{"formula": "amorphous indium gallium zinc oxide with an atomic ratio of In:Ga:Zn = 3:1:1", "case": "Ga atom (neighbours O at 1.83, 1.84, 1.92 and 2.01 Å; H at 1.79 Å; nearest metal Ga at 2.99 Å; 1.79 Å from the defect) at an O vacancy with one H 2.1 Å away (charge -1; as H on metal; the missing O was bonded to 1 In and 3 Zn; the metals nearest to the vacant site are Zn at 1.6 Å, Zn at 1.9 Å, In at 2.0 Å, Zn at 2.7 Å and Zn at 3.3 Å)", "xc": "r2SCAN ΔSCF", "remark": "not checked against measurements; a learned potential made the glass; it may ionize in a larger cell; metals trap two of the electrons, and in HSE06 such forms are almost never as stable as charge +1; without the cell's charged background, about 0.2 eV higher per unit of positive charge", "gallium 2p core-level binding energy minus its mean value in the film without defects [eV]": -0.27}
{"formula": "3C-gallium phosphide", "case": "vacancy-Cd pair (V_P–Cd_Ga), charge -2, atom: Ga with 3 P at 2.41 to 2.51 Å and 1 Cd at 2.74 Å, 2.1 Å from the defect", "xc": "r2SCAN ΔSCF", "remark": "such values missed their lab check, which had only other elements; one k-point can split like atoms by about 0.3 eV", "Ga 2p core-level shift relative to the perfect crystal [eV]": -1.29, "Ga 2p initial-state CLS vs. defect-free bulk [eV]": -1.15, "final-state contribution to the Ga 2p core-level shift relative to the perfect crystal [eV]": -0.14}
{"formula": "Al2O3 on (0001) Al0.25Ga0.75N", "case": "Ga atom (bonded to 3 N at 1.99 to 2.12 Å and 1 Al at 2.76 Å; 1.8 Å from the defect's centre; 3.3 Å into the Al0.25Ga0.75N from the interface at the Ga face (0001) of Al0.25Ga0.75N) at an N vacancy (charge -1; 4.0 Å into the Al0.25Ga0.75N from the interface at the Ga face (0001) of Al0.25Ga0.75N) in a stack", "xc": "PBEsol ΔSCF on HSE06 geometries", "remark": "atoms' shifts narrowly missed their lab check; one small model of the interface; the glass has partly ordered", "Ga 2p core-level shift relative to the mean binding energy inside defect-free Al0.25Ga0.75N [eV]": -0.95, "Ga 2p initial-state shift with respect to the average binding energy in the interior of the Al0.25Ga0.75N without the defect [eV]": -0.45, "total Ga 2p BE shift minus its initial-state part (ref. mean line inside defect-free Al0.25Ga0.75N) [eV]": -0.50}
{"formula": "indium gallium oxide (amorphous, 1 In per 5 Ga)", "case": "Ga atom (neighbours O at 1.85, 1.89 and 1.93 Å; H at 1.55 Å; nearest metal Ga at 3.06 Å; 1.55 Å from the defect) at interstitial H (charge -1; as H on metal; nearest metals Ga at 1.6 Å, Ga at 2.9 Å, In at 3.4 Å, In at 3.4 Å and Ga at 3.5 Å)", "xc": "HSE06 ΔSCF on r2SCAN geometries", "remark": "not checked against measurements; a learned potential made the glass; usually not the lowest form at this charge; without the cell's charged background, about 0.2 eV higher per unit of positive charge", "gallium 2p core-level binding energy minus its mean value in the film without defects [eV]": -0.32}